- BaCaTi2O6 in P4/mmm, +0.5% uniaxial strain along [110]: PET-OMAD-S (machine-learned potential) strain energy per atom 0.263 meV/atom, longitudinal stress in uniaxial tension (+) or compression (−) 1.392 GPa
- ordered Zr0.5Ti0.5O2 in No. 47, -1% strain applied along the [001] axis: rigid-ion Morse (force field) strain energy per atom 1.577 meV/atom, longitudinal stress in uniaxial tension (+) or compression (−) -4.332 GPa
- ordered Hf0.5Zr0.5O2 in No. 115, (001) in-plane biaxial strain of +1.5%, no out-of-plane cell relaxation: PET-OMat-S (machine-learned potential) strain energy per atom 8.938 meV/atom, average in-plane normal stress (+ tensile, − compressive) 8.088 GPa
- ordered W0.25Mo0.75Se2 in No. 187, -1% strain applied along the [1-100] axis: PBE+D3(BJ) strain energy per atom 1.128 meV/atom, longitudinal stress in uniaxial tension (+) or compression (−) -1.843 GPa
- Nb3ZrO8 in Cmmm, +3.6% biaxial strain in the (010) plane, other dimensions held: SevenNet-l3i5 (machine-learned potential) strain energy per atom 49.48 meV/atom, average in-plane normal stress (+ tensile, − compressive) 19.36 GPa
- YSc2AlN4 in I4/mmm, -2.4% uniaxial strain along [001]: PBE strain energy per atom 7.979 meV/atom, longitudinal stress in uniaxial tension (+) or compression (−) -9.415 GPa
- CSi9 in No. 8, uniaxial strain ∥ [001]: -3.6%, transverse dimensions constant: SevenNet-0 (machine-learned potential) strain energy per atom 11.67 meV/atom, longitudinal stress in uniaxial tension (+) or compression (−) -5.800 GPa
- indium aluminum oxide (InAlO3) in No. 160, (10-10)-plane biaxial strain: -1.5%: PBEsol strain energy per atom 4.709 meV/atom, average in-plane normal stress (+ tensile, − compressive) -4.619 GPa